DFT results

orthorhombic Sr3TiN3H in Cmcm / r2SCAN+rVV10, with faces that a learned potential relaxed and DFT didn't / nanoparticle formation energy ΔEf at a size of 5 nm, using slab models relaxed only with a machine-learned interatomic potential -1.017 eV per atom
Ba2CaMoO6 in I4/m, (112) surface / r2SCAN+rVV10 (remark: perhaps lowered by a distortion) / surface formation energy 1.2 J/m²
tetragonal Cu2W4O11Te2 in I4/mmm, neutral oxygen-site vacancy / DFT (r2SCAN) / vacancy-induced change in total magnetic moment 0.00 μB
tetragonal Bi3O4I in P4/mmm / r2SCAN+rVV10 / volume 19 A^3/atom
BaCaO2 in R-3m / DFT (r2SCAN) / static dielectric constant 27
hexagonal Zr2Ni3Ga in P63/mmc / DFT (PBEsol) / shear modulus μ 79 GPa / Young's modulus 204 GPa
ReFeP in Pnma, (011) surface, no spin / DFT (r2SCAN) / surface formation energy 2.8 J/m²
monoclinic GeSiSe3 in P21/c / r2SCAN+D4 / theoretical density 4.34 g/cc / E_compound − E_competing phases 117 meV/atom
trigonal W(N3)6 in P-3 / HSE06+D3 / calculated E_gap 2.8 eV
tetragonal La4ZnO4TeSe2 in I-4m2 / DFT (r2SCAN) / theoretical density 6.25 g/cc / E_compound − E_competing phases 5 meV/atom / cohesive energy of the solid 5.92 eV per atom
orthorhombic LiHf3NiPd2AlSn2 in Imm2 / DFT (r2SCAN) / volume 18 A^3/atom
tetragonal Na2ZnGeO4 in I-4 / DFT (r2SCAN) / formation energy from the elements -1.9 eV per atom
rhombohedral AlTi3O6 in R-3 / DFT (r2SCAN) / theoretical density 4.30 g/cc / E_compound − E_competing phases 76 meV/atom / cohesive energy of the solid 6.59 eV per atom
Be3AsN in Pm-3m / DFT (r2SCAN) / shear modulus μ 85 GPa / Young's modulus 215 GPa
CuPt-ordered In2SbAs in R3m / r2SCAN+rVV10 / elongation of the crystal's equilibrium form 1.05 / particle flatness (Wulff model) 1 / Wulff area ratio A_{hkl}/A_total for the dominant form 46 % / weighted surface energy of the Wulff shape 0.59 J/m² / formation energy at a particle size of 5 nm -0.105 eV per atom / degree of sphericity of the equilibrium crystal habit 0.93
orthorhombic Cu6AuO8 in Immm, (011) slab / PET-MAD / E_ads(H2O, molecular) (MLIP energies and geometries) -1.06 eV
triclinic Ba6Mo5O20(AsO4) in P-1 / DFT (r2SCAN) (remark: the magnetic order is undecided) / largest atom-resolved magnetic moment 0.46 μB / volume magnetization μ0M 0.02 T / magnetic energy difference ΔE = E_other − EFM (lowest-energy other order) 0.0 meV per magnetic atom
cubic ZnF2 in Fm-3m / DFT (r2SCAN) / theoretical density 5.54 g/cc / E_compound − E_competing phases 128 meV/atom / cohesive energy of the solid 3.54 eV per atom; vs expt.: ZnF2 (P42/mnm): cohesive energy 3.63 eV per atom (heats of formation); ZnF2 (tetragonal, P42/mnm): density 4.84 g/cm³
cubic AgTaF6 in Ia-3 / hybrid DFT (HSE06) / calculated E_gap 5.4 eV
Hf3O3N2 in Cmc21, interstitial He / DFT (r2SCAN) / single-atom helium binding energy in the host -0.32 eV / change in cell volume induced by one extra helium atom 0.9 Å3 / net spin moment change of the simulation cell after inserting one helium atom 0.00 μB
Ni7Pt24Bi in Pm-3m / DFT (r2SCAN) (remark: the magnetic order is undecided) / largest atom-resolved magnetic moment 1.22 μB / volume magnetization μ0M 0.13 T / absolute spin polarisation at the Fermi level 3 % / magnetic energy difference ΔE = E_other − EFM (lowest-energy other order) -13 meV per magnetic atom
triclinic PbBi6O4(PO4)4 in P-1, (001) slab, against: InP / band alignment (HSE06, as a correction to r2SCAN) (remark: about 0.9 eV more on a face of like energy) / conduction-band discontinuity ΔEC with respect to InP (HSE06 hybrid functional) 1.64 eV
B14As3P11 in R3m / r2SCAN+rVV10 / volume 12 A^3/atom
rhombohedral AuV13Mo14O77 in R3 / r2SCAN+rVV10 / formation energy from the elements -2.1 eV per atom